α-cristobalite SiO2(101) with 4.9 single silanols per nm², etch step (*O)2SiCl2 + HCl(g) + H2O(g) → (*O)SiCl3 + *OH + H2O(g) (HCl breaking the Si-O back bond, with H2O as the proton's relay; once the site has reacted with 1 HCl), 1.63 nm² cell by HSE06-D3(BJ)//r2SCAN+rVV10 with a ωB97M-V cluster correction (remark: not checked against measurements; a better way to the gas may need less) → E_des of the gaseous product 0.58 eV
(0001) face of beta-Si3N4 carrying 6.0 NH2 and 6.0 NH groups per square nanometer, etch step (*N)2SiF2 + HCl(g) + NH3(g) → (*N)SiClF2 + *NH + NH3(g) (HCl breaking the Si-N back bond, with NH3 as the proton's relay; once the site has reacted with 1 HF; the site also has a dative bond to *NH2), 1.50 nm² cell by HSE06-D3(BJ)//r2SCAN+rVV10 with a ωB97M-V cluster correction (remark: not checked against measurements; a better way to the gas may need less; other bonds change too) → E_des of the gaseous product -0.01 eV